First-principles data

| crystal | symmetry | method | result |
|---|---|---|---|
| Cs8O3I2 | C2/m | r2SCAN+rVV10 | average atomic basin volume of cesium from Bader analysis 40.0 Å3; average atomic basin volume of oxygen from Bader analysis 19.9 Å3; average atomic basin volume of iodine from Bader analysis 62.6 Å3 |
| AuPdHfSc | F-43m | r2SCAN meta-GGA | average atomic basin volume of scandium from Bader analysis 10.7 Å3; average atomic basin volume of hafnium from Bader analysis 14.6 Å3; average atomic basin volume of palladium from Bader analysis 23.5 Å3; average atomic basin volume of gold from Bader analysis 26.1 Å3 |
| V2MgTe2O10 | P-1 | r2SCAN meta-GGA | average atomic basin volume of magnesium from Bader analysis 4.8 Å3; average atomic basin volume of vanadium from Bader analysis 6.5 Å3; average atomic basin volume of tellurium from Bader analysis 16.4 Å3; average atomic basin volume of oxygen from Bader analysis 13.1 Å3 |
| CuPO3 | Pbcm | r2SCAN+rVV10 | average atomic basin volume of copper from Bader analysis 16.7 Å3; average atomic basin volume of phosphorus from Bader analysis 2.8 Å3; average atomic basin volume of oxygen from Bader analysis 14.6 Å3 |
| PdRh5Y6 | Cmmm | r2SCAN meta-GGA | average atomic basin volume of yttrium from Bader analysis 14.7 Å3; average atomic basin volume of rhodium from Bader analysis 25.8 Å3; average atomic basin volume of palladium from Bader analysis 25.0 Å3 |
| AuPt2Y2 | P4/mbm | r2SCAN meta-GGA | average atomic basin volume of yttrium from Bader analysis 14.3 Å3; average atomic basin volume of platinum from Bader analysis 25.4 Å3; average atomic basin volume of gold from Bader analysis 26.6 Å3 |
| CsTlUCl6 | P-31c | r2SCAN+U | average atomic basin volume of cesium from Bader analysis 41.1 Å3; average atomic basin volume of thallium from Bader analysis 34.4 Å3; average atomic basin volume of uranium from Bader analysis 19.1 Å3; average atomic basin volume of chlorine from Bader analysis 35.4 Å3 |
| Bi5LaCa2 | I4/mmm | r2SCAN+rVV10 | average atomic basin volume of calcium from Bader analysis 15.8 Å3; average atomic basin volume of lanthanum from Bader analysis 24.0 Å3; average atomic basin volume of bismuth from Bader analysis 38.1 Å3 |
| C14H20O8 | C2 | r2SCAN+rVV10 | average atomic basin volume of carbon from Bader analysis 7.0 Å3; average atomic basin volume of hydrogen from Bader analysis 6.5 Å3; average atomic basin volume of oxygen from Bader analysis 14.9 Å3 |
| MnLaBaTe4 | P21/m | r2SCAN+rVV10 | average atomic basin volume of barium from Bader analysis 28.5 Å3; average atomic basin volume of lanthanum from Bader analysis 23.6 Å3; average atomic basin volume of manganese from Bader analysis 15.2 Å3; average atomic basin volume of tellurium from Bader analysis 42.6 Å3 |
| ZnPd2Ba2 | C2/c | r2SCAN meta-GGA | average atomic basin volume of barium from Bader analysis 28.0 Å3; average atomic basin volume of palladium from Bader analysis 26.8 Å3; average atomic basin volume of zinc from Bader analysis 22.6 Å3 |
| Mg2HgCdSe4 | I-42m | r2SCAN+rVV10 | average atomic basin volume of magnesium from Bader analysis 6.8 Å3; average atomic basin volume of mercury from Bader analysis 27.0 Å3; average atomic basin volume of cadmium from Bader analysis 22.0 Å3; average atomic basin volume of selenium from Bader analysis 39.0 Å3 |